[r2SCAN] ordered Ta0.75Nb0.25P [C2]: volume per atom = 16 Å3/atom
[revPBE] bcc Mo: density of states N(E) averaged over approximately EF ± 0.2 eV = 0.622 states/eV per atom, mean Fermi velocity ⟨vF⟩ = 7.962 10⁵ m/s
[r2SCAN] SnTiCd2O6 [R3], In_Cd defect (site 1 of 2), 1 in 8: cell length a = 5.407 angstrom, length of lattice vector c = 14.86 angstrom, average distance from the dopant site to its 6 nearest neighbors = 2.229 angstrom, relative variation of the volume per atom = 0.088 %
[LDA] NbTiSi4 [Amm2], (0 1 0)-oriented surface, 7.0 Å film (remark: doubtful: it includes the strain energy of another functional's geometry): surface energy per unit area = 2.2 J m-2
[SevenNet-l3i5 (machine-learned potential)] VSe [P63/mmc], (10-10) surface, 15.8 Å film: surface energy per unit area = 0.6 J m-2
[PW91] AlY2Si2 [Immm], (1 0 0)-oriented surface, 4.1 Å film (remark: doubtful): density of states N(E) averaged over approximately EF ± 0.2 eV = 0.468 states/eV per atom
[PBEsol] Mo2Hf [Fd-3m], neutral V_Mo defect, 24-atom cell, Hf-rich: energy of formation = 3.1 eV
[PBE] WVN2 [P-3m1]: cell length a = 2.815 angstrom, length of lattice vector c = 5.540 angstrom, density = 11.48 g/cm^3, average nearest-neighbor distance = 2.112 angstrom, shortest interatomic distance = 2.088 angstrom
[PET-OMAD-S (machine-learned potential)] ZnHgSeTe [R3m]: E_f = -0.3 eV atom⁻¹
[PBE+D3(BJ)] ReMo3S4Te4 [Pm], neutral V_Te defect (site 2 of 4), 24-atom cell, from the pure elements: energy of formation = 1.9 eV
[PBE] ordered Sn0.5Ge0.5O2 [P21/c], (0 0 1)-oriented surface, 10.2 Å film: ionization potential (IP) = 7.2 eV
[r2SCAN] ordered Sn0.375Si0.625 [Pm]: electron effective mass m* = 0.20 m₀
[PBEsol] AlGaPAs [R3m], In_Al defect, 1 in 7: calculated width of the largest electronic gap close to EF = 0.986 eV, calculated energy gap between occupied and unoccupied states = 0.986 eV
[PBEsol] NbWSi4 [I41/amd]: volume per atom = 14 Å3/atom
[PBEsol] anatase HfO2 [I41/amd], under -0.5% of biaxial strain in the (001) plane: cell length a = 3.953 angstrom, length of lattice vector c = 10.53 angstrom
[PW91] theta-Al2O3, (0 0 1)-oriented surface, 22.0 Å film: calculated minimum direct band gap = 2.820 eV [experiment: bulk Al2O3 (α, R-3c): band gap 8.8 eV (300 K)]
[PBE] ordered Mo0.5W0.5O3 [P4mm], neutral V_O defect (next to 1 W), 32-atom cell, from the pure elements (remark: doubtful: it includes the strain energy of another functional's geometry): energy of formation = 3.0 eV
[PBE] CdPb [P-6m2], (11-20) surface, 10.2 Å film: work function = 3.7 eV
[HSE06@PBE] SnPbSTe [R3m], (11-20)-oriented surface, 6.6 Å film: ionization potential (IP) = 4.7 eV
[PBE] NbW2Si6 [C2/m]: volume per atom = 14 Å3/atom
[PBE+D3(BJ)] W2S3Se [Pmm2], P substituting for Se, 1 in 4: cell length a = 3.188 angstrom, unit cell dimension b = 12.12 angstrom, length of lattice vector c = 5.519 angstrom, average distance from the dopant site to its 3 nearest neighbors = 2.407 angstrom, relative variation of the volume per atom = -1.500 %
[LDA] CeO2 [I41/amd], (1 0 0)-oriented surface, 6.4 Å film: surface energy per unit area = 0.8 J m-2 [experiment: CeO2 (Fm-3m): mean surface energy 0.86 J/m² (surface enthalpy, hydrated surface, averaged over facets, calorimetry on nanoparticles)]
[PBEsol] InBi [P4/nmm], (001) surface, 4.9 Å film (remark: doubtful): density of states N(E) averaged over approximately EF ± 0.2 eV = 0.278 states/eV per atom
[PET-OMAD-S (machine-learned potential)] GeSi2N4 [P21/m], (0 1 0)-oriented surface, 6.0 Å film: surface energy per unit area = 2.5 J m-2